Computed values

## ruthenium metal (Ru) in P63/mmc, P adatom on the (0001) surface, bulk-terminated (01-19) vicinal with A and B steps in alternation, average terrace 10.5 Å, step-bound P at the A step (square-microfacet close-packed step), P spacing 8.1 Å along the step, 2 foot + 2 edge + 1 terrace Ru neighbours
DFT-PBEsol results
height above the unrelaxed step edge: -0.35 Å
offset from the unrelaxed step edge towards the lower terrace: 2.02 Å
shortest P-Ru distance: 2.34 Å

## Cu in Fm-3m, adsorbed atomic P on the (100) surface, unreconstructed, with the step along [011], on the vicinal (9 -1 1) surface with terraces 11.4 Å wide, one P per 7.6 Å of step, with P at the step, bonded to 2 Cu of the step's edge and 2 Cu of the terrace
DFT-PBEsol results
height above the unrelaxed step edge: 1.26 Å
offset from the unrelaxed step edge towards the lower terrace: -1.24 Å
shortest P-Cu distance: 2.22 Å

## tungsten (W) in Im-3m, O adatom on the (110) surface, surface: vicinal (5 4 -1) (no reconstruction), step-edge direction: [1-11], terrace width: 11.6 Å, coverage: 1 O per 8.2 Å of step, adsorption site: step, coordination: 2 W (step edge) + 1 W (step foot)
DFT-PBEsol results
height above the unrelaxed step edge: 0.08 Å
offset from the unrelaxed step edge towards the lower terrace: 1.23 Å
shortest O-W distance: 1.99 Å